First-principles data

Al2BeTe4 (I-4), neutral Xe interstitial defect, 35 atoms/cell
functional: r²SCAN
calculated widest gap near the Fermi level: 1.117 eV
calculated gap between filled and empty levels: 1.117 eV

ZrTeSe4 (P2/m), Hf replacing Zr, sublattice concentration 1/4
functional: HSE06+D3(BJ)
calculated widest gap near the Fermi level: 1.173 eV
calculated gap between filled and empty levels: 1.173 eV

SiN2 (Pa-3)
functional: HSE06
calculated widest gap near the Fermi level: 6.869 eV
calculated gap between filled and empty levels: 6.869 eV

Zr3GeO8 (I-42m), Cu substituting for Zr (4-fold site), 1 in 12
functional: HSE06
calculated widest gap near the Fermi level: 3.013 eV
calculated gap between filled and empty levels: 2.434 eV
net spin moment of the cell: 1 μB
largest spin moment on one atom: 0.818 μB

kesterite-type CZTS, Zr replacing Cu (site 1 of 2), sublattice concentration 1/8
functional: HSE06
calculated widest gap near the Fermi level: 0.789 eV
calculated gap between filled and empty levels: 0.000 eV

RuY3O7 (C222_1), Zr replacing Y (6-fold site), sublattice concentration 1/12
functional: HSE06
remark: not the ground state
calculated widest gap near the Fermi level: 1.477 eV
calculated gap between filled and empty levels: 0.064 eV
net spin moment of the cell: 11 μB
largest spin moment on one atom: 1.819 μB

Sb4STe5, neutral S-on-Sb antisite (site 3 of 4) in a sheet, 20-atom cell
functional: HSE06
calculated widest gap near the Fermi level: 0.887 eV
calculated gap between filled and empty levels: 0.000 eV

chalcopyrite copper gallium diselenide
functional: HSE03
calculated widest gap near the Fermi level: 1.176 eV
calculated gap between filled and empty levels: 1.176 eV
observed: band gap 1.68 eV (bulk)

sodium calcium pyrophosphate (P-1)
functional: r²SCAN+D3(BJ)-ATM
calculated widest gap near the Fermi level: 5.723 eV
calculated gap between filled and empty levels: 5.723 eV

NaAlSe2 (C2/m), neutral Se vacancy (4-fold site), 32-atom cell
functional: HSE06
calculated widest gap near the Fermi level: 2.742 eV
calculated gap between filled and empty levels: 2.742 eV

GeAs2Te4 (R-3m)
functional: LDA
calculated widest gap near the Fermi level: 0.219 eV
calculated gap between filled and empty levels: 0.219 eV

CsSnGaF6 (P1)
functional: HSE06
calculated widest gap near the Fermi level: 5.562 eV
calculated gap between filled and empty levels: 5.562 eV